Calculated properties

## Ge(111) with one Br bonded to every outermost Ge atom, etch step (*Ge)2GeBr2 + HF(g) → (*Ge)GeBr2F + *GeH (HF breaking the Ge-Ge back bond; once the site has reacted with 1 Br2), simulation cell with a 1.25 nm² cross-section parallel to the surface
r²SCAN+rVV10 results
remark: an adsorbed atom starts beneath the surface; includes the strain of a crowded layer; other bonds change too; the saddle covers only a later part of the step
Ge-F distance at the transition state (a bond that the reaction forms): 1.99 Å
Ge-H distance at the transition state (a bond that the reaction forms): 1.66 Å
F-H distance at the transition state (a bond that the reaction breaks): 1.38 Å
Ge-Ge distance at the transition state (a bond that the reaction breaks): 4.83 Å
lower bound on the transition state's imaginary frequency: 759 cm-1